Relaxed structures from a DFT study of interstitial Ni at the In core of the 90° Shockley partial in InP (F-43m)

They can include metastable forms and reference structures, such as a clean host or a free molecule. Learned potentials proposed many of the starting structures, and made any amorphous part.

The defect in the dipole's cell (In288NiP288, charge +2), relaxed in r2SCAN:
577
Lattice="20.4103 -20.5032 0.021 22.9027 20.5032 -0.0398 0 0 16.707" pbc="T T T"
P 11.415 -10.674 0.025
P 18.671 -10.673 0.008
In 21.085 -9.819 0.005
In 28.273 -9.812 0.002
P 21.133 -7.259 0.004
P 28.301 -7.26 0.005
In 8.938 -6.405 0.013
In 16.326 -6.395 0.001
In 23.542 -6.393 0.001
In 30.7 -6.421 0.025
P 30.781 -3.857 0.009
P 37.694 -3.926 -0.004
P 8.837 -3.848 0.01
In 8.094 0.399 0.028
P 36.88 2.936 -0.011
P 7.889 2.968 0.009
In 10.22 3.903 0.041
In 24.479 3.866 -0.017
P 10.249 6.439 -0.002
P 17.43 6.448 0.004
P 24.589 6.42 -0.009
P 31.88 6.358 0.038
In 34.305 7.244 -0.007
In 12.649 7.262 0.004
In 19.827 7.287 -0.005
In 27.012 7.26 -0.003
P 12.643 9.798 0.001
P 19.834 9.835 0.002
P 27.044 9.821 -0.008
In 15.039 10.636 0.037
In 22.232 10.695 -0.011
In 29.464 10.667 0.006
P 29.428 13.23 -0.014
P 22.179 13.252 -0.018
In 17.391 14.031 -0.005
In 24.582 14.102 -0.024
In 11.258 -2.977 0.073
In 31.864 3.778 0.11
P 15.004 13.181 0.09
In 33.186 -3.081 0.287
P 10.431 -0.546 0.433
P 33.937 -0.61 0.898
P 36.011 -0.625 1.738
P 12.749 -3.764 2.04
P 30.043 -0.493 2.004
P 15.71 -0.404 1.98
P 22.928 -0.427 2.049
In 18.157 0.437 2.042
In 25.375 0.449 1.987
In 40.872 0.449 2.021
In 23.226 17.516 2.042
P 22.881 20.069 2.009
P 17.628 -17.507 2.082
In 20.035 -16.646 2.083
P 19.912 -14.092 2.091
P 27.069 -14.056 2.08
In 15.028 -13.268 2.099
In 22.315 -13.236 2.088
P 15.032 -10.685 2.097
P 22.283 -10.68 2.089
P 29.442 -10.665 2.092
In 31.852 -9.882 2.097
In 10.208 -9.787 2.119
In 17.459 -9.824 2.098
In 24.679 -9.814 2.09
P 17.511 -7.253 2.1
P 24.716 -7.26 2.087
P 31.842 -7.349 2.096
P 10.223 -7.199 2.103
In 19.94 -6.403 2.092
In 27.115 -6.414 2.086
In 12.668 -6.348 2.076
P 27.222 -3.858 2.074
P 5.194 -3.847 2.1
P 20.088 -3.841 2.09
In 36.516 -3.137 2.1
In 22.517 -2.968 2.076
In 29.619 -3.033 2.092
In 7.6 -2.932 2.106
In 15.251 -2.941 2.054
P 6.987 -0.43 2.138
In 4.607 0.428 2.073
P 4.354 2.983 2.069
P 11.412 3.03 2.11
P 18.475 2.984 2.075
P 25.697 2.994 2.059
In 35.545 3.717 2.077
In 28.156 3.823 2.07
In 6.711 3.904 2.066
In 13.796 3.889 2.085
In 20.884 3.853 2.074
P 35.507 6.314 2.069
P 13.827 6.432 2.094
P 20.991 6.408 2.083
P 28.235 6.389 2.08
In 30.67 7.229 2.131
In 9.045 7.303 2.065
In 16.231 7.259 2.096
In 23.395 7.276 2.082
P 16.237 9.803 2.117
P 23.425 9.834 2.08
P 30.698 9.811 2.096
In 18.63 10.664 2.093
In 25.836 10.685 2.079
P 18.583 13.216 2.093
P 25.796 13.245 2.069
In 20.969 14.089 2.073
In 28.208 14.1 2.074
P 20.84 16.647 2.053
In 34.224 -6.53 2.224
P 33.032 2.885 2.248
P 34.166 -3.994 2.409
In 32.349 0.417 2.644
In 10.815 0.592 2.682
P 39.589 -0.429 4.046
In 28.819 0.429 4.037
In 37.1 0.43 3.986
P 26.429 -0.436 4.127
In 21.738 0.441 4.143
In 8.345 0.614 4.061
P 36.855 2.972 4.145
In 39.294 3.841 4.126
In 24.491 3.856 4.149
In 10.228 4.025 4.125
P 24.432 16.646 4.137
In 19.643 17.532 4.13
P 21.214 -17.517 4.179
In 23.603 -16.646 4.183
P 16.277 -14.102 4.181
P 23.498 -14.097 4.183
In 18.696 -13.244 4.18
In 25.884 -13.23 4.18
P 11.418 -10.692 4.198
P 18.674 -10.682 4.181
P 25.848 -10.685 4.18
In 28.241 -9.852 4.18
In 13.835 -9.794 4.187
In 21.087 -9.828 4.179
P 21.134 -7.268 4.176
P 28.245 -7.316 4.178
P 13.865 -7.21 4.187
In 30.658 -6.581 4.19
In 16.306 -6.364 4.182
In 23.541 -6.4 4.174
In 9.016 -6.27 4.187
P 30.639 -4.06 4.165
P 37.708 -3.895 4.201
P 16.42 -3.788 4.18
P 23.678 -3.844 4.165
P 9.039 -3.652 4.17
In 3.929 -2.998 4.178
In 11.604 -2.997 4.202
In 18.893 -2.963 4.171
In 26.085 -2.983 4.16
P 3.508 -0.457 4.176
P 12.44 -0.541 4.235
P 19.281 -0.419 4.169
In 1.111 0.437 4.157
In 14.787 0.465 4.169
P 29.348 2.947 4.181
P 14.938 3.009 4.169
P 22.067 2.988 4.157
P 7.865 3.132 4.169
In 17.339 3.859 4.173
P 31.874 6.346 4.243
P 17.406 6.408 4.184
P 24.605 6.418 4.162
P 10.247 6.541 4.171
In 34.306 7.224 4.164
In 12.658 7.31 4.169
In 19.807 7.263 4.172
In 27.027 7.276 4.164
P 12.643 9.842 4.177
P 19.825 9.814 4.177
P 27.071 9.845 4.163
In 15.053 10.629 4.212
In 22.221 10.681 4.169
In 29.493 10.718 4.175
P 22.17 13.237 4.161
P 29.498 13.302 4.156
In 17.397 14.053 4.187
In 24.571 14.091 4.154
In 31.845 3.767 4.331
P 15.028 13.165 4.265
In 32.926 -3.117 4.487
P 32.251 -0.629 5.123
P 30.171 -0.627 5.944
P 36.133 -0.495 6.132
P 7.178 -0.378 6.146
In 29.58 -3.119 6.238
In 7.636 -2.919 6.239
P 22.899 -0.426 6.242
In 4.742 0.441 6.205
In 40.823 0.439 6.151
In 25.323 0.461 6.236
In 11.413 0.605 6.187
P 4.383 2.987 6.244
P 11.415 3.116 6.215
In 20.897 3.853 6.25
In 28.117 3.852 6.241
P 25.809 13.254 6.239
In 20.973 14.1 6.247
In 28.222 14.115 6.237
P 20.837 16.658 6.223
In 23.224 17.524 6.223
P 22.855 20.074 6.203
P 17.601 -17.512 6.263
In 20.016 -16.655 6.269
P 19.901 -14.099 6.273
P 27.074 -14.033 6.286
In 15.073 -13.227 6.275
In 22.306 -13.243 6.276
P 15.052 -10.659 6.275
P 22.274 -10.687 6.272
P 29.444 -10.641 6.278
In 31.854 -9.857 6.291
In 10.209 -9.788 6.282
In 17.476 -9.809 6.268
In 24.672 -9.824 6.27
P 24.704 -7.272 6.266
P 31.845 -7.322 6.3
P 10.222 -7.198 6.277
P 17.521 -7.244 6.26
In 12.671 -6.361 6.306
In 19.948 -6.398 6.262
In 27.105 -6.442 6.271
P 27.187 -3.89 6.26
P 5.222 -3.824 6.254
P 12.758 -3.78 6.346
P 20.093 -3.838 6.251
In 22.52 -2.969 6.253
In 36.51 -3.042 6.274
In 15.253 -2.919 6.302
In 18.148 0.44 6.303
P 18.491 2.985 6.261
P 25.672 3.003 6.25
In 35.641 3.841 6.276
In 6.727 3.932 6.266
In 13.833 3.921 6.261
P 20.999 6.411 6.258
P 28.223 6.411 6.261
P 35.558 6.4 6.254
P 13.834 6.457 6.25
In 9.044 7.33 6.261
In 16.24 7.27 6.277
In 23.404 7.276 6.25
In 30.656 7.255 6.306
P 16.242 9.812 6.3
P 23.434 9.836 6.254
P 30.693 9.83 6.27
In 18.638 10.661 6.266
In 25.846 10.69 6.25
P 18.594 13.209 6.266
In 34.238 -6.516 6.367
P 15.694 -0.378 6.383
P 33.219 2.941 6.428
P 34.192 -3.975 6.483
In 33.848 0.466 6.815
P 10.464 -0.537 8.177
P 26.632 -0.428 8.241
In 29.122 0.439 8.183
In 37.366 0.408 8.17
P 23.69 -3.834 8.341
In 3.977 -2.969 8.349
In 11.284 -3.003 8.327
In 26.098 -2.956 8.341
P 39.754 -0.449 8.281
In 1.186 0.433 8.326
In 21.746 0.445 8.336
In 8.123 0.47 8.342
P 36.881 2.938 8.346
P 7.929 3.026 8.322
P 22.06 2.992 8.347
P 29.385 2.979 8.306
P 15.002 3.117 8.349
In 24.481 3.868 8.341
In 39.294 3.855 8.328
In 10.277 3.959 8.33
P 24.592 6.423 8.347
P 10.252 6.487 8.328
In 34.304 7.242 8.345
In 12.656 7.29 8.339
In 19.837 7.294 8.349
P 12.648 9.821 8.346
P 27.047 9.827 8.346
In 22.24 10.704 8.342
P 29.433 13.24 8.335
P 22.19 13.262 8.335
In 17.395 14.037 8.349
In 24.595 14.115 8.328
P 24.471 16.675 8.307
In 19.644 17.499 8.32
P 21.232 -17.521 8.351
In 23.621 -16.655 8.357
P 16.279 -14.089 8.37
P 23.514 -14.097 8.362
In 18.698 -13.235 8.363
In 25.889 -13.191 8.369
P 11.415 -10.677 8.376
P 18.672 -10.673 8.36
P 25.872 -10.645 8.364
In 13.84 -9.812 8.375
In 21.086 -9.82 8.359
In 28.27 -9.8 8.369
P 21.134 -7.259 8.353
P 28.3 -7.25 8.364
P 13.892 -7.238 8.378
In 8.941 -6.394 8.367
In 16.329 -6.396 8.36
In 23.543 -6.394 8.354
In 30.701 -6.418 8.377
P 30.78 -3.855 8.361
P 37.697 -3.92 8.351
P 8.847 -3.833 8.353
P 16.473 -3.835 8.356
In 18.924 -2.985 8.352
P 3.654 -0.414 8.358
P 19.331 -0.447 8.362
In 17.385 3.914 8.35
P 31.879 6.357 8.39
P 17.442 6.454 8.36
In 27.014 7.265 8.352
P 19.843 9.843 8.357
In 15.046 10.648 8.388
In 29.466 10.674 8.359
P 15.007 13.192 8.443
In 14.529 0.606 8.48
In 31.864 3.778 8.462
In 33.184 -3.079 8.639
P 33.933 -0.609 9.25
In 12.036 0.593 9.801
P 36.005 -0.624 10.091
In 25.401 0.451 10.331
P 17.637 -17.505 10.44
In 20.046 -16.646 10.443
P 19.915 -14.092 10.447
P 27.089 -14.059 10.443
In 22.317 -13.236 10.447
P 22.284 -10.679 10.445
In 31.855 -9.874 10.447
P 24.716 -7.257 10.443
P 31.842 -7.342 10.449
In 19.944 -6.41 10.445
In 27.116 -6.412 10.447
In 12.666 -6.295 10.43
P 20.1 -3.851 10.442
P 27.222 -3.855 10.43
P 5.229 -3.814 10.448
P 12.735 -3.698 10.382
In 22.525 -2.97 10.429
In 29.619 -3.033 10.446
In 15.266 -2.928 10.421
P 30.041 -0.492 10.355
P 22.967 -0.432 10.386
In 40.886 0.453 10.378
P 4.402 2.976 10.424
P 18.482 2.985 10.445
P 25.707 2.998 10.412
P 11.45 3.054 10.37
In 35.542 3.719 10.431
In 28.162 3.828 10.423
In 6.752 3.901 10.396
In 20.887 3.857 10.438
In 13.803 3.985 10.406
P 35.505 6.316 10.423
P 20.996 6.414 10.44
P 28.239 6.394 10.433
P 13.846 6.508 10.438
In 9.064 7.3 10.421
In 16.256 7.289 10.447
In 23.4 7.284 10.437
P 23.433 9.844 10.434
P 30.702 9.818 10.448
In 18.643 10.678 10.446
In 25.844 10.699 10.433
P 18.592 13.229 10.446
P 25.813 13.263 10.421
In 20.979 14.098 10.427
In 28.228 14.123 10.425
P 20.852 16.654 10.407
In 23.24 17.521 10.396
P 22.9 20.072 10.371
In 15.025 -13.267 10.46
P 15.032 -10.686 10.468
P 29.449 -10.667 10.45
In 10.213 -9.779 10.467
In 17.46 -9.83 10.451
In 24.68 -9.811 10.452
P 17.517 -7.263 10.453
P 10.231 -7.19 10.451
In 36.515 -3.135 10.454
In 7.647 -2.924 10.47
P 15.783 -0.412 10.468
In 4.834 0.437 10.481
In 18.2 0.434 10.463
In 30.674 7.235 10.483
P 16.249 9.828 10.47
In 34.225 -6.526 10.577
P 7.324 -0.365 10.596
P 33.031 2.885 10.601
P 34.165 -3.99 10.762
In 32.347 0.418 10.998
P 11.95 -0.316 12.237
In 37.093 0.43 12.335
P 39.578 -0.432 12.386
In 28.825 0.432 12.392
In 10.274 3.96 12.447
P 21.243 -17.514 12.532
In 23.636 -16.65 12.534
P 16.276 -14.103 12.537
P 23.509 -14.1 12.536
In 18.694 -13.244 12.532
In 25.896 -13.237 12.538
P 11.418 -10.683 12.55
P 18.674 -10.684 12.535
P 25.853 -10.69 12.537
In 28.249 -9.862 12.543
In 13.825 -9.763 12.544
In 21.086 -9.828 12.533
P 21.136 -7.27 12.531
P 28.247 -7.324 12.536
P 13.852 -7.169 12.545
In 30.658 -6.583 12.546
In 16.311 -6.379 12.533
In 23.54 -6.398 12.53
In 9.017 -6.293 12.541
P 30.638 -4.062 12.52
P 16.433 -3.818 12.529
P 23.682 -3.842 12.52
P 9.029 -3.692 12.53
In 3.951 -2.998 12.53
In 18.903 -2.979 12.524
In 26.088 -2.978 12.516
In 11.533 -2.858 12.506
P 19.406 -0.452 12.509
P 3.588 -0.449 12.508
P 26.438 -0.432 12.482
In 1.168 0.441 12.495
In 21.823 0.443 12.493
In 14.528 0.456 12.521
P 14.88 3.006 12.499
P 22.083 2.994 12.513
P 29.353 2.95 12.535
P 36.853 2.972 12.498
P 7.915 3.092 12.503
In 17.294 3.843 12.522
In 39.292 3.84 12.479
In 24.503 3.863 12.503
P 17.399 6.399 12.536
P 24.61 6.423 12.516
P 10.278 6.487 12.506
In 34.307 7.231 12.518
In 12.666 7.329 12.523
In 19.8 7.258 12.525
In 27.03 7.279 12.518
P 19.825 9.813 12.53
P 27.071 9.847 12.517
P 12.64 9.857 12.532
In 22.222 10.683 12.523
In 29.493 10.717 12.528
P 22.177 13.241 12.515
P 29.495 13.299 12.51
In 17.397 14.055 12.539
In 24.579 14.096 12.507
P 24.45 16.653 12.489
In 19.644 17.532 12.481
P 37.708 -3.894 12.554
In 8.647 0.632 12.65
P 31.876 6.351 12.595
In 15.054 10.634 12.565
P 15.028 13.169 12.618
In 31.848 3.771 12.685
In 32.924 -3.118 12.842
Ni 11.127 1.268 13.357
P 32.25 -0.63 13.478
P 30.171 -0.626 14.302
P 36.13 -0.497 14.482
P 7.227 -0.425 14.523
In 40.813 0.437 14.481
P 22.842 20.067 14.505
P 17.603 -17.514 14.61
In 20.018 -16.654 14.611
P 19.9 -14.099 14.623
P 27.093 -14.065 14.632
In 15.069 -13.221 14.625
In 22.304 -13.242 14.622
P 15.049 -10.652 14.621
P 22.274 -10.686 14.624
P 29.454 -10.683 14.63
In 10.217 -9.779 14.638
In 17.476 -9.813 14.622
In 24.671 -9.823 14.621
P 17.523 -7.251 14.615
P 24.704 -7.271 14.62
P 10.231 -7.187 14.633
In 19.949 -6.405 14.617
In 27.105 -6.442 14.624
In 12.653 -6.257 14.645
P 27.187 -3.89 14.615
P 5.214 -3.838 14.616
P 20.099 -3.847 14.607
In 29.581 -3.119 14.593
In 7.635 -2.969 14.596
In 22.524 -2.97 14.608
In 36.508 -3.045 14.626
In 15.251 -2.931 14.632
P 15.792 -0.419 14.556
P 22.931 -0.43 14.609
In 4.773 0.441 14.568
In 18.218 0.434 14.564
In 25.345 0.464 14.598
P 4.412 2.984 14.598
P 18.48 2.985 14.6
P 25.68 3.007 14.605
P 11.373 3.071 14.619
In 35.639 3.843 14.629
In 6.774 3.896 14.627
In 13.786 3.941 14.582
In 20.889 3.854 14.595
In 28.123 3.856 14.596
P 20.995 6.41 14.61
P 28.227 6.415 14.614
P 35.556 6.403 14.607
P 13.826 6.47 14.607
In 9.073 7.277 14.61
In 16.236 7.27 14.625
In 23.401 7.274 14.603
P 23.431 9.833 14.608
P 30.699 9.836 14.623
In 18.635 10.659 14.618
In 25.843 10.685 14.605
P 18.592 13.207 14.618
P 25.804 13.248 14.595
In 20.972 14.097 14.599
In 28.219 14.102 14.595
P 20.835 16.655 14.573
In 23.223 17.52 14.571
In 31.854 -9.866 14.654
P 31.843 -7.33 14.658
In 34.236 -6.521 14.723
P 12.7 -3.637 14.684
In 30.66 7.261 14.66
P 16.239 9.812 14.653
P 34.191 -3.978 14.837
P 33.219 2.941 14.782
In 33.849 0.466 15.169
In 12.043 0.607 15.633
In 29.121 0.439 16.543
In 37.366 0.405 16.518
P 39.755 -0.451 16.622
P 3.554 -0.442 16.634
P 26.631 -0.427 16.611
In 1.118 0.43 16.638
In 14.655 0.606 16.582
P 21.222 -17.52 16.694
In 23.613 -16.651 16.698
P 16.279 -14.09 16.716
P 23.51 -14.095 16.705
In 18.697 -13.235 16.714
In 25.891 -13.199 16.705
P 25.872 -10.652 16.707
In 13.835 -9.795 16.712
P 13.88 -7.214 16.698
P 16.465 -3.834 16.697
P 23.689 -3.833 16.699
In 3.956 -2.987 16.705
In 18.919 -2.986 16.696
In 26.096 -2.954 16.696
P 19.325 -0.446 16.678
In 21.743 0.444 16.681
P 22.056 2.99 16.69
P 29.386 2.979 16.663
P 14.972 3.126 16.68
In 17.371 3.911 16.692
In 39.292 3.854 16.674
P 24.451 16.66 16.661
In 19.64 17.496 16.67
